Computed values

TiSn2 in Fddd | phonons alone in r2SCAN, at 300 K | mean free path of conduction electrons at 300 K with the r2SCAN meta-GGA 3.0 nm
FeB-type titanium monosilicide | phonons alone in r2SCAN, at 300 K | mean free path of conduction electrons at 300 K with the r2SCAN meta-GGA 16.0 nm
intermetallic WMo in Cmmm, no. 65 | phonons alone in r2SCAN, at 300 K | mean free path of conduction electrons at 300 K with the r2SCAN meta-GGA 15.7 nm
HfTiN in Cmmm | phonons alone in r2SCAN, at 300 K | mean free path of conduction electrons at 300 K with the r2SCAN meta-GGA 5.1 nm
zirconium thallium carbide MAX phase | phonons alone in r2SCAN, at 300 K | mean free path of conduction electrons at 300 K with the r2SCAN meta-GGA 14.9 nm
Ni5SbTe2 in I4/mmm, no. 139 | phonons alone in r2SCAN, at 300 K | mean free path of conduction electrons at 300 K with the r2SCAN meta-GGA 5.3 nm
intermetallic Rh2In2Sn in P-3m1, no. 164 | phonons alone in r2SCAN, at 300 K | mean free path of conduction electrons at 300 K with the r2SCAN meta-GGA 11.8 nm
Ho3Cu4Sn4 in C2/m | phonons alone in r2SCAN, at 300 K | mean free path of conduction electrons at 300 K with the r2SCAN meta-GGA 15.6 nm